Simulation summary

Within r²SCAN+rVV10, the reaction Ge-Se + NH3 → Ge-NH2 + H-Se of one molecule with one Ge-Se bond in GeSe2 in the amorphous state (scission of a representative 2.35 Å bond, with 4 Se around the attacked germanium and 2 Ge subtending 107° at the leaving selenium) (remark: not checked against measurements; a learned potential made the glass) is found to have an energy of the molecule beside the bond before it reacts (relative to the free gas and the empty glass) of -0.14 eV. Within r²SCAN on r²SCAN+rVV10 geometries, the reaction Ge-Se + HF → Ge-F + H-Se of one molecule with one Ge-Se bond in GeSe in the amorphous state (one bond chosen for product stability, 2.4 Å long, coordination 4 Se at the attacked Ge and 2 Ge at the leaving Se, angle at that Se 94°) (remark: not checked against measurements; a learned potential made the glass) is found to have an energy of the molecule beside the bond before it reacts (relative to the free gas and the empty glass) of -0.05 eV. The reaction Al-O + H2 → Al-H + H-O of one molecule with one Al-O bond in HfAl2O5 in the amorphous state (single 1.8 Å bond picked for low TS energy, attacked Al 4-fold coordinated by O, leaving O 3-fold coordinated by Al with its other bonds at 120° and 131° to this one) was studied in PBE0-D3(BJ) on r²SCAN+rVV10 geometries (remark: not checked against measurements; a learned potential made the glass; other bonds change too; the search is unsure in glasses with a metal; includes a lasting rearrangement of the glass), where its energy of the molecule beside the bond before it reacts (relative to the free gas and the empty glass) equals 0.43 eV. Within r²SCAN on r²SCAN+rVV10 geometries, the reaction Si-O + H2S → Si-SH + H-O of one molecule with one Si-O bond in porous OSG low-k dielectric (SiCOH) with Si:CH3 = 3:2 (represented by Si27C18O45H54) (for one 1.61 Å Si–O bond chosen for its low-energy transition state, attacked Si coordinated by 4 O, leaving O by 2 Si, Si–O–Si angle 146°) (remark: not checked against measurements; the glass is a bond-switching model) is found to have an energy of the molecule beside the bond before it reacts (relative to the free gas and the empty glass) of -0.18 eV. Within r²SCAN+rVV10, the reaction Hf-O + H2 → Hf-H + H-O of one molecule with one Hf-O bond in Hf2Si2O5N2 in the amorphous state (for cleavage of one typical 2.33 Å bond between the attacked Hf center with 5 O and 2 N ligands and a leaving O shared by 1 Si and 2 Hf at 87 and 108 degrees to that bond) (remark: not checked against measurements; a learned potential made the glass; the search is unsure in glasses with a metal) is found to have an energy of the molecule beside the bond before it reacts (relative to the free gas and the empty glass) of 0.33 eV. Within r²SCAN on r²SCAN+rVV10 geometries, the reaction Si-N + CH3OH → Si-OCH3 + H-N of one molecule with one Si-N bond in Si40O40N18C10H14 model of amorphous SiOCN with 11 at.% hydrogen (for one 1.72 Å bond between the attacked Si (bound to 1 O, 3 N) and the leaving N (bound to 1 H, 2 Si, at 116° and 116° to the bond), selected for a low-energy transition state) (remark: not checked against measurements; the glass is a bond-switching model) is found to have an energy of the molecule beside the bond before it reacts (relative to the free gas and the empty glass) of -0.62 eV. The reaction Si-Si + H2S → Si-SH + H-Si of one molecule with one Si-Si bond in a-SiC:H with 42 at.% H (modeled as Si40C44H60) (one typical scissile bond of 2.39 Å, first coordination shell of the attacked Si: 1 H, 2 C, 1 Si, of the leaving Si: 2 C, 2 Si at 95°, 115° and 130° from the bond) was studied in PBE0-D3(BJ) on r²SCAN+rVV10 geometries (remark: not checked against measurements; the glass is a bond-switching model), where its energy of the molecule beside the bond before it reacts (relative to the free gas and the empty glass) equals 0.14 eV. Within PBE0-D3(BJ) on r²SCAN+rVV10 geometries, the reaction Si-O + HF → Si-F + H-O of one molecule with one Si-O bond in amorphous Na2Si2O5 (at one 1.57 Å bond picked for a low transition state, with the attacked Si bonded to 4 O, and the leaving O to 1 Si and 3 Na at angles of 94°, 99° and 127° to the bond) (remark: not checked against measurements; a learned potential made the glass; other bonds change too; the search is unsure in glasses with a metal) is found to have an energy of the molecule beside the bond before it reacts (relative to the free gas and the empty glass) of -0.71 eV.